According to HSE, an N vacancy with added H near the interface of Si3N4 on the polar faces of Al0.25Ga0.75N (1.4 Å into the Al0.25Ga0.75N from interface 1, the metal face, (0001), of Al0.25Ga0.75N against Si3N4) (remark: one site in one model; the passivant doesn't stay bonded at the defect; its depth differs with its charge; this method missed its lab check) has an isotropic Ga-69 hyperfine coupling of the atom with the most spin (charge state +1) of 2272.6 MHz.